Simulation summary

DFT-PBEsol gives Ti3SiGe5 (#5) a formation energy per atom of -0.5 eV/atom. hybrid DFT (HSE06) predicts that Y2PtAl (#123) (remark: doubtful: it includes the strain energy of another functional's geometry) has a formation energy per atom of -0.9 eV/atom. MACE-MPA-0 (machine-learned potential) predicts that Cu8In6Sn6Bi3Sb (#6) has a formation energy per atom of 0.0 eV/atom. rVV10 gives La2Y2Zn3Ga (#160) (remark: doubtful: it includes the strain energy of another functional's geometry) a formation energy per atom of -0.4 eV/atom. SevenNet-0 (machine-learned potential) gives Mo4WAl (#12) a formation energy per atom of -0.1 eV/atom. hybrid DFT (HSE06) gives FeCo3Ni3 (P63/m) (remark: doubtful: it includes the strain energy of another functional's geometry) a formation energy per atom of -0.1 eV/atom. hybrid DFT (HSE06) gives SrRh2SiGe (#129) (remark: doubtful: it includes the strain energy of another functional's geometry) a formation energy per atom of -0.9 eV/atom. rev-vdW-DF2 predicts that HfTi4C5 (#12) (remark: doubtful: it includes the strain energy of another functional's geometry) has a formation energy per atom of -1.0 eV/atom. PET-OMAD-S (machine-learned potential) predicts that Zr2Rh2Au (P4/mbm) has a formation energy per atom of -0.7 eV/atom. DFT-PBEsol predicts that Au3Cu2 (#71) has a formation energy per atom of 0.0 eV/atom. rVV10 predicts that Y3Ir2In4 (P-6) (remark: doubtful: it includes the strain energy of another functional's geometry) has a formation energy per atom of -0.6 eV/atom. PET-OMat-S (machine-learned potential) gives MgLi2SiSe3S (#8) a formation energy per atom of -1.0 eV/atom.